[DFT-r2SCAN] ScNb2C2 (C2/c): electronic density of states at the Fermi level N(EF) = 0.37 per eV per atom
[DFT-r2SCAN] Ba2Sr6Mg (P-6m2): electronic density of states at the Fermi level N(EF) = 0.60 per eV per atom
[DFT-r2SCAN] ScFe2GeC (#63): electronic density of states at the Fermi level N(EF) = 0.32 per eV per atom
[DFT-r2SCAN] La6CoPtIn2 (#2): electronic density of states at the Fermi level N(EF) = 0.74 per eV per atom
[DFT-r2SCAN] Ca2IrZn6 (#164): electronic density of states at the Fermi level N(EF) = 0.34 per eV per atom
[DFT-r2SCAN] CoRu2Ga3 (#123): electronic density of states at the Fermi level N(EF) = 0.62 per eV per atom
[DFT-r2SCAN] AuIn8Sn2 (#12): electronic density of states at the Fermi level N(EF) = 0.43 per eV per atom
[DFT-r2SCAN] NiRhZnGa (Pmmm): electronic density of states at the Fermi level N(EF) = 0.24 per eV per atom
[DFT-r2SCAN] Ba2NiZn3Ge4 (#115): electronic density of states at the Fermi level N(EF) = 0.43 per eV per atom
[DFT-r2SCAN] Gd4IrCd (#216): electronic density of states at the Fermi level N(EF) = 0.52 per eV per atom
[DFT-r2SCAN] ZrV2Ni4As4 (#6): electronic density of states at the Fermi level N(EF) = 0.37 per eV per atom
[DFT-r2SCAN] PdBi (#14): electronic density of states at the Fermi level N(EF) = 0.44 per eV per atom
[DFT-r2SCAN] La3Ag2Sn (Cmmm): electronic density of states at the Fermi level N(EF) = 0.82 per eV per atom
[DFT-r2SCAN] La7Rh5In6Ge3 (#174): electronic density of states at the Fermi level N(EF) = 0.73 per eV per atom
[DFT-r2SCAN] ZrNbTc2 (#123): electronic density of states at the Fermi level N(EF) = 0.69 per eV per atom
[DFT-r2SCAN] Sc6MnPd5 (Immm): electronic density of states at the Fermi level N(EF) = 0.60 per eV per atom
[DFT-r2SCAN] Rb2AgPbF6 (#225): electronic density of states at the Fermi level N(EF) = 0.15 per eV per atom
[DFT-r2SCAN] Nb2AuAl (#123): electronic density of states at the Fermi level N(EF) = 0.63 per eV per atom
[DFT-r2SCAN] Pd6PtAu5 (#65): electronic density of states at the Fermi level N(EF) = 0.84 per eV per atom
[DFT-r2SCAN] CuZrTiS4 (#74): electronic density of states at the Fermi level N(EF) = 0.44 per eV per atom
[DFT-r2SCAN] TiFe14Ge (#65): electronic density of states at the Fermi level N(EF) = 0.49 per eV per atom
[DFT-r2SCAN] ZrZnInGa (#47): electronic density of states at the Fermi level N(EF) = 0.26 per eV per atom
[DFT-r2SCAN] Pt6SnBi (#123): electronic density of states at the Fermi level N(EF) = 0.43 per eV per atom
[DFT-r2SCAN] YZrCu (#129): electronic density of states at the Fermi level N(EF) = 0.53 per eV per atom